BeZn2P2 [I41/amd, No. 141] by r²SCAN => incompressibility 86 GPa
TiSi2 (010) [Fddd]/cubic Ni (111) junction by r²SCAN+rVV10 => work of separation 3.94 J/m², d_min (film–substrate) 2.18 Å, contact potential difference Φ(film) − Φ(substrate) -0.386 eV
a-SiO2/a-HfO2 heterostructure with a ternary oxide interlayer of 50 cation% Al and 50 cation% Zr by r²SCAN (remark: a learned potential made the glass) => increase in stack thickness 2.31 Å, formation energy per cation from the crystalline oxide 0.430 eV
Sr2CaCd2Sb2F4 [I4/mmm, No. 139] by r²SCAN+rVV10 => calculated band gap Eg 1.38 eV
SiH on PtTeSe by r²SCAN+rVV10 with HSE06 band edges => barrier height for electrons going from the bottom layer to the top layer 1.87 eV
orthorhombic V2MoO8 (010)/tetragonal Rb2HgO2 (101) heterojunction by r²SCAN+rVV10 with HSE06 band edges => barrier height for holes going from the film to the substrate -1.15 eV, barrier height for electrons going from the substrate to the film -2.59 eV
cubic KF (100)/tetragonal ZrO2 (100) heterojunction, coincidence cell 2 by r²SCAN+rVV10 with HSE06 band edges => barrier height for holes going from the film to the substrate -2.67 eV, barrier height for electrons going from the substrate to the film 0.0414 eV
Ta3W [Immm, No. 71] by r²SCAN => incompressibility 226 GPa
cubic NbRh3 (100)/cubic Ge (100) junction by r²SCAN+rVV10 => d_min (film–substrate) 2.47 Å, interface dipole barrier 0.140 eV
hexagonal Zn (0001)/rhombohedral InF3 (0001) contact by r²SCAN+rVV10 with HSE06 band edges (remark: this method failed a lab check: a barrier's change between two metals on one substrate) => electron injection barrier 0.945 eV, hole injection barrier 5.49 eV
rhombohedral Y2C (0001)/cubic Co (111) junction by r²SCAN+rVV10 => work of separation 3.49 J/m², d_min (film–substrate) 2.68 Å, contact potential difference Φ(film) − Φ(substrate) -1.32 eV
MnTi3N4 [Pm-3m] by r²SCAN => net magnetic moment μ 0.44 μB/atom
cubic RhSi (100)/monoclinic HfO2 (11-1) junction by r²SCAN+rVV10 => d_min (film–substrate) 1.69 Å, interface dipole barrier 0.644 eV
cubic BaTe (100)/rhombohedral RbDyO2 (10-14) junction, coincidence cell 2 by r²SCAN+rVV10 => work of separation 0.420 J/m², d_min (film–substrate) 2.52 Å, interface dipole barrier 1.13 eV
Fm-3m NaBr(100) on P4/nmm LaOBr(001) by r²SCAN+rVV10 => work of separation 0.364 J/m², d_min (film–substrate) 2.87 Å, interface dipole barrier -0.369 eV
Mg2HfN2 [P-3m1, No. 164], compare: mixture by RPBE against the same mixture relaxed again => RPBE reaction energy for formation from the competing phases 91 meV per atom
InGaTeO6 [P321, No. 150] by G0W0 from r²SCAN, before the exciton => calculated Eg (G0W0, no excitonic correction) 3.70 eV
cubic ZnTe (110)/cubic RbBr (110) junction by r²SCAN+rVV10 => work of separation 0.207 J/m², d_min (film–substrate) 2.45 Å, interface dipole barrier 1.11 eV
cubic CdSe (110)/rhombohedral RbTmS2 (10-14) heterojunction by r²SCAN+rVV10 with HSE06 band edges (remark: 4f levels left out) => barrier height for holes going from the film to the substrate 0.0520 eV, barrier height for electrons going from the substrate to the film -1.74 eV
tetragonal LiOH (001)/monoclinic TaON (100) heterojunction by r²SCAN+rVV10 with HSE06 band edges => barrier height for holes going from the film to the substrate 1.42 eV, barrier height for electrons going from the substrate to the film 4.53 eV
Fm-3m LiF(100) on Immm RbO(011), fit 2 by r²SCAN+rVV10 with HSE06 band edges => barrier height for holes going from the film to the substrate -6.56 eV, barrier height for electrons going from the substrate to the film 1.79 eV
cubic Cu (100)/cubic PaN (100) junction by r²SCAN+rVV10 => work of separation 2.48 J/m², d_min (film–substrate) 3.08 Å, contact potential difference Φ(film) − Φ(substrate) 1.91 eV
Fm-3m LiI(100) on R-3c GaBO3(10-11) by r²SCAN+rVV10 => work of separation 0.605 J/m², d_min (film–substrate) 1.87 Å, interface dipole barrier 0.442 eV
Fm-3m ZrN(100) on P63mc GaN(10-10) by r²SCAN+rVV10 (remark: this method failed a lab check: work of separation) => work of separation 2.27 J/m²
hexagonal Co (0001)/hexagonal ZnO (0001)A contact by r²SCAN+rVV10 with HSE06 band edges (remark: this method failed a lab check: a barrier's change between two metals on one substrate) => electron injection barrier 0.592 eV, hole injection barrier 1.93 eV
Ti5CuSn3 [P63/mcm, No. 193] by r²SCAN+rVV10 => maximum on-site magnetic moment 0.63 μ_B, magnetization 0.17 T, absolute spin polarisation at the Fermi level 9 %, energy by which FM order is favored over the best competing order 6 meV per magnetic atom
film of W (110) on NaTaO3 (120) by r²SCAN+rVV10 => film–substrate separation 1.37 Å
graphite contact to 1L-MoSe2 by r²SCAN+rVV10 with HSE06 band edges (remark: this method failed a lab check: a barrier's change between two contacts, against spectra) => electron injection barrier 0.693 eV, hole injection barrier 1.11 eV
Co3Ni [Pmma, No. 51] by r²SCAN => modulus of rigidity 107 GPa, Young's modulus E 277 GPa
cubic CoAl (100)/tetragonal MgF2 (110) contact by r²SCAN+rVV10 with HSE06 band edges (remark: this method failed a lab check: a barrier's change between two metals on one substrate) => electron injection barrier 2.15 eV, hole injection barrier 7.48 eV
Fm-3m LiF(100) on I4/mmm Ba2SnO4(001), fit 2 by r²SCAN+rVV10 with HSE06 band edges => barrier height for holes going from the film to the substrate -3.75 eV, barrier height for electrons going from the substrate to the film 3.68 eV
cubic InP (111)B/trigonal Li2CeP2 (0001) junction by r²SCAN+rVV10 => work of separation 0.993 J/m², d_min (film–substrate) 2.40 Å, interface dipole barrier 1.69 eV